DFT results

Q: What does DFT-r2SCAN give for an isolated 1.09 nm thick (110) slab of Ir in Fm-3m (slab of 8 atomic layers, ordered O adlayer (9.5 atoms/nm²) on the top surface, 300 K, transport along [001]) (remark: not checked against measurements; for the clean film: a lower magnetic state may have been missed; for the clean film: magnetic here, unlike the bulk, perhaps spuriously; for the clean film: functionals differ widely on its moments)?
A: The ratio to the clean film's ballistic conductance (along the same crystal direction) is 0.850.

Q: What does PBEsol on rescaled r²SCAN geometries give for an isolated 0.63 nm thick (100) slab of Mo in Im-3m (slab of 4 atomic layers, ordered Cl adlayer (10.1 atoms/nm²) on the top surface, 300 K, transport along [011]) (remark: not checked against measurements; the adsorbed atoms are so close that they probably repel and overlap; for the clean film: functionals differ widely on its moments)?
A: The ratio to the clean film's ballistic conductance (along the same crystal direction) is 0.560.

Q: What does DFT-r2SCAN give for an isolated 0.8 nm thick (0001) slab of MoP in P-6m2 (5 atomic layers thick, Mo-terminated top and bottom, top side covered with 5.5 ordered F adatoms per nm², current in the [1-100] direction at 300 K) (remark: not checked against measurements; for the clean film: magnetic here, unlike the bulk, perhaps spuriously; for the clean film: functionals differ widely on its moments)?
A: The ratio to the clean film's ballistic conductance (along the same crystal direction) is 0.916.

Q: What does DFT-r2SCAN give for a free-standing 1.77 nm thick (001) film of NbAs in I41md (12 atomic layers, unlike faces with the top one Nb-terminated, with 8.3 F atoms/nm² adsorbed in an ordered layer on the top face, 300 K, current along the more conductive in-plane <100> axis) (remark: not checked against measurements; for the clean film: magnetic here, unlike the bulk, perhaps spuriously)?
A: The ratio to the clean film's ballistic conductance (along the same crystal direction) is 1.50.

Q: What does RPBE on rescaled r²SCAN geometries give for an isolated 0.62 nm thick (111) slab of NiSi2 in Fm-3m (6-atomic-layer slab, both surfaces Si-terminated, unrelaxed spacing of 0.78 Å to the subsurface Ni layer, ordered Cl adlayer (8 atoms/nm²) on the top surface, T = 300 K, transport along [10-1]) (remark: not checked against measurements; for the clean film: a slightly lower magnetic state may exist)?
A: The ratio to the clean film's ballistic conductance (along the same crystal direction) is 0.980.

Q: What does PBEsol + non-self-consistent spin-orbit coupling on rescaled r²SCAN geometries give for a free-standing 0.72 nm thick (0001) film of TaN in P-6m2 (5 atomic layers, both faces Ta-terminated, with 6.7 O atoms/nm² adsorbed in an ordered layer on the top face, 300 K, current along [1-100]) (remark: not checked against measurements; a slightly lower magnetic state may exist; for the clean film: functionals differ widely on its moments)?
A: The ratio to the clean film's ballistic conductance (along the same crystal direction) is 0.875.

Task: estimate the DFT-r2SCAN result for a free-standing 0.76 nm thick (100) film of Rh in Fm-3m (4 atomic layers, with 6.9 O atoms/nm² adsorbed in an ordered layer on the top face, 300 K, current along [011]) (remark: not checked against measurements; for the clean film: magnetic here, unlike the bulk, perhaps spuriously; for the clean film: functionals differ widely on its moments).
Answer: ratio to the clean film's ballistic conductance (along the same crystal direction) 0.754

Q: What does RPBE on rescaled r²SCAN geometries give for an isolated 0.78 nm thick (001) slab of MoSi2 in I4/mmm (6-atomic-layer slab, both surfaces Si-terminated, unrelaxed spacing of 1.29 Å to the subsurface Mo layer, ordered H adlayer (9.7 atoms/nm²) on the top surface, T = 300 K, transport along [010]) (remark: not checked against measurements; for the clean film: very sensitive to the Fermi level)?
A: The ratio to the clean film's ballistic conductance (along the same crystal direction) is 2.04.

Task: estimate the DFT-r2SCAN result for a free-standing 0.84 nm thick (001) film of NiSi in Pnma (12 atomic layers, both faces Si-terminated and cut 0.59 Å above the next Ni layer, with 5.9 O atoms/nm² adsorbed in an ordered layer on the top face, 300 K, current along [010]) (remark: not checked against measurements; for the clean film: a slightly lower magnetic state may exist).
Answer: ratio to the clean film's ballistic conductance (along the same crystal direction) 0.804

Q: What does DFT-r2SCAN give for a free-standing 0.71 nm thick (111) film of Al3Sc in Pm-3m (3 atomic layers, with 3.5 H atoms/nm² adsorbed in an ordered layer on the top face, 300 K, current along [1-21]) (remark: not checked against measurements; for the clean film: very sensitive to the Fermi level)?
A: The ratio to the clean film's ballistic conductance (along the same crystal direction) is 1.09.

Task: estimate the PBEsol on rescaled r²SCAN geometries result for an isolated 1.9 nm thick (110) slab of RuAl in Pm-3m (slab of 9 atomic layers, ordered F adlayer (7.9 atoms/nm²) on the top surface, 300 K, transport along [001]) (remark: not checked against measurements; for the clean film: functionals differ widely on its moments).
Answer: ratio to the clean film's ballistic conductance (along the same crystal direction) 0.966

Q: What does DFT-r2SCAN give for a free-standing 1.07 nm thick (001) film of TiSi2 in Fddd (with a the shortest axis and c the longest, 5 atomic layers, with 5.1 O atoms/nm² adsorbed in an ordered layer on the top face, 300 K, current along [1-10]) (remark: not checked against measurements; for the clean film: magnetic here, unlike the bulk, perhaps spuriously; for the clean film: functionals differ widely on its moments)?
A: The ratio to the clean film's ballistic conductance (along the same crystal direction) is 1.11.